First-principles data

DFT-r2SCAN gives Hf2V3Ga (space group R-3m) a paramagnetic Curie–Weiss temperature of -171 K. r2SCAN+SOC gives PtPd4 (space group I4/m) a Pd orbital moment for magnetization along the c axis of 0.025 Bohr magnetons, a Pt orbital moment for magnetization along the c axis of 0.233 Bohr magnetons, an orbital magnetic moment of palladium with spins along the a axis of 0.025 Bohr magnetons and an orbital magnetic moment of platinum with spins along the a axis of 0.233 Bohr magnetons. DFT-r2SCAN gives In2AuBa8 (space group C2/m) an average volume per atom of 45.1 Å³ per atom. r2SCAN+SOC gives Al6Ga2Mn (space group P-62m) a Mn orbital moment for magnetization along the c axis of 0.015 Bohr magnetons and an orbital magnetic moment of manganese with spins along the a axis of 0.019 Bohr magnetons. DFT-r2SCAN predicts that AlZnIr2Co2Hf2 (space group P-4m2) has an Ir quadrupolar coupling magnitude of 27.9 MHz and a highest NQR transition frequency for Ir of 15.5 MHz. r2SCAN+D3 gives alpha-Li2IrO3 (space group C2/m) an average volume per atom of 8.7 Å³ per atom. DFT-r2SCAN predicts that Ag2Sr3Ba2 (space group C2/m) has an average QTAIM atomic volume of Ba of 44.1 Å³, an average QTAIM atomic volume of Sr of 37.4 Å³ and an average QTAIM atomic volume of Ag of 55.0 Å³. r2SCAN+SOC predicts that Sc2MnS4 (space group C2/m) has an anisotropy constant K of 0.058 MJ/m³. r2SCAN with HSE06 band edges gives a Cl-for-O substitution (ClO) in scheelite lanthanum niobate (remark: further charges may be stable) an E_c − ε(+/0) of 1.51 eV. DFT-r2SCAN predicts that Ag4Mg9Y11 (space group Cmmm) has an electric field gradient V_zz at Ag of 8.59 ×10²¹ V/m² and a (V_xx − V_yy)/V_zz at the Ag site of 0.50. r2SCAN+rVV10 predicts that K2PbHgBr6 (space group R3) has an electric field gradient V_zz at Hg of 2.32 ×10²¹ V/m², a (V_xx − V_yy)/V_zz at the Hg site of 0.00, a Hg quadrupolar coupling magnitude of 21.7 MHz and a highest NQR transition frequency for Hg of 10.9 MHz. r2SCAN with HSE06 band edges predicts that a Mn-for-Ga substitution (MnGa) in Lu3Ga5O12 garnet (24d site (0.38, 0, 0.25)) has a number of singly occupied orbitals in the +4 charge state of 0.00. r2SCAN+rVV10 with HSE06 band edges gives a Sn interstitial (Sn_i) in SnZrF6 (space group P2/c) (Δμ at the growth limit of lowest defect ΔH_f) a formation energy (charge +1, Fermi level at VBM) of 0.12 eV. r2SCAN+SOC predicts that AlSr3Sb3 (space group Cmce) (remark: The undoped crystal's own electrons and holes change the coefficient by 10 μV/K or more up to 10¹⁹ per cm³ at 900 K, and the second set's often at heavier doping and lower temperature too. Those values hang on the gap, and on giving electrons and holes the same relaxation time. r2SCAN usually makes a gap too narrow. HSE06 gives these bands a gap of 0.83 eV) has an undoped Seebeck coefficient at 300 K of -118 uV/K. r2SCAN+rVV10 gives PaMnRa3S6 (space group R-3c) a magnitude of the spin contribution to the protactinium magnetic moment in the presence of SOC of 0.85 Bohr magnetons. DFT-r2SCAN predicts that AuMgBa2 (space group P4/mmm) has an electric field gradient V_zz at Au of -7.26 ×10²¹ V/m². r2SCAN+rVV10 predicts that InMnCuSe3 (space group Cm) has a vibrational Helmholtz free energy at 200 K of -5 meV/atom. DFT-r2SCAN predicts that PtIrRh2 (space group Pmmm) has an electric field gradient V_zz at Pt of -1.37 ×10²¹ V/m² and a (V_xx − V_yy)/V_zz at the Pt site of 0.70. DFT-r2SCAN predicts that the Mössbauer signal from 197Au nuclei in AuNi2La4 (space group Cc) has an Au Mössbauer ΔE_Q of 2.74 mm/s, an electric field gradient V_zz at Au of 24.4 ×10²¹ V/m² and a (V_xx − V_yy)/V_zz at the Au site of 0.60. DFT-r2SCAN gives GeSi2O6 (space group C2/c) (for T = 300 K) a median mean free path Λ of thermal energy carriers of 10 nm and a median phonon lifetime (heat-carrying modes) of 3.5 ps. DFT-r2SCAN gives YRh2Ir3 (space group P6/mmm) an Ir quadrupolar coupling magnitude of 198 MHz and a highest NQR transition frequency for Ir of 103 MHz. r2SCAN+SOC gives Mn2ZrSi2 (space group I4/mmm) a Zr orbital moment for magnetization along the c axis of -0.003 Bohr magnetons, a Mn orbital moment for magnetization along the c axis of 0.021 Bohr magnetons, an orbital magnetic moment of zirconium with spins along the a axis of -0.012 Bohr magnetons and an orbital magnetic moment of manganese with spins along the a axis of 0.026 Bohr magnetons. r2SCAN+rVV10 gives the orthorhombic PtF4 (010)/PbFCl-type BaHBr (101) interface a work per unit area to separate the interface into two free surfaces of 2.04 J/m2 and an interfacial dipole shift of 2.95 eV. DFT-r2SCAN predicts that InIr3B (space group Pm-3m) has an electric field gradient V_zz at Ir of -13.4 ×10²¹ V/m², a (V_xx − V_yy)/V_zz at the Ir site of 0.00, an Ir quadrupolar coupling magnitude of 265 MHz and a highest NQR transition frequency for Ir of 133 MHz. DFT-r2SCAN predicts that Mn2O2Se (space group I4/mmm) has a net spin moment of 0.00 Bohr magnetons per atom. r2SCAN+SOC gives Ru3Mn3MgP4 (space group P-6m2) a Mn orbital moment for magnetization along the c axis of 0.023 Bohr magnetons and an orbital magnetic moment of manganese with spins along the a axis of 0.015 Bohr magnetons. DD-RSH-CAM gives a Nb-for-Zr substitution (NbZr) in ZrCa2O4 (space group Pbam) an E_c − ε(0/-) of 1.11 eV. HSE06+SOC gives electrons as charge carriers in PbIn4Sr3 (space group Cmcm) a Seebeck coefficient (1e+18 cm⁻³ doping, 600 K) of 2 uV/K, a Seebeck coefficient (1e+19 cm⁻³ doping, 600 K) of 2 uV/K and a Seebeck coefficient (1e+20 cm⁻³ doping, 600 K) of 0 uV/K. DFT-r2SCAN gives potassium perrhenate (space group I41/a) (for T = 300 K) a 50% thermal conductivity accumulation frequency at 100 nm grain size of 39 cm-1 and a 90% thermal conductivity accumulation frequency at 100 nm grain size of 352 cm-1. DFT-r2SCAN predicts that a-Al0.9Hf0.1O1.55/Si3Ge (remark: a learned potential made the glass; this method failed its lab check) has an insulator density of 3.883 g cm⁻³ and an optical permittivity of the dielectric of 2.891. r2SCAN+SOC gives Pt7MnSb2 (space group I4/mmm) a Mn orbital moment for magnetization along the c axis of 0.034 Bohr magnetons, a Sb orbital moment for magnetization along the c axis of 0.001 Bohr magnetons, an orbital magnetic moment of manganese with spins along the a axis of 0.025 Bohr magnetons and an orbital magnetic moment of antimony with spins along the a axis of -0.003 Bohr magnetons. r2SCAN+SOC gives MnRuPdSn (space group I-4m2) a Mn orbital moment for magnetization along the c axis of 0.023 Bohr magnetons, a Sn orbital moment for magnetization along the c axis of 0.002 Bohr magnetons, an orbital magnetic moment of manganese with spins along the a axis of 0.021 Bohr magnetons and an orbital magnetic moment of tin with spins along the a axis of 0.001 Bohr magnetons.